[HSE06] Sn₂Ge₃SeTe₄(100) (Imm2, #44), 8.4 Å slab: electron affinity χ = 4.06 eV